Simulation summary

1. Na2HPO4 [P21/c]: DFT-r2SCAN bandgap pressure coefficient αP 114 meV/GPa, calculated bandgap volume deformation potential αV -5.50 eV, calculated direct band gap deformation potential ∂Eg,dir/∂ln V -5.34 eV, B 48.3 GPa
2. MoO3 [Pc]: r2SCAN+rVV10 bandgap pressure coefficient αP 181 meV/GPa, calculated bandgap volume deformation potential αV -4.96 eV, calculated direct band gap deformation potential ∂Eg,dir/∂ln V -4.93 eV, B 27.4 GPa
3. BaSn3Te4 [Cmmm]: r2SCAN+rVV10 bandgap pressure coefficient αP -72.1 meV/GPa, calculated bandgap volume deformation potential αV 3.00 eV, calculated direct band gap deformation potential ∂Eg,dir/∂ln V 2.43 eV, B 41.7 GPa
4. La2MoO10Se2 [P-1]: DFT-r2SCAN bandgap pressure coefficient αP -19.4 meV/GPa, calculated bandgap volume deformation potential αV 1.21 eV, calculated direct band gap deformation potential ∂Eg,dir/∂ln V 1.07 eV, B 62.4 GPa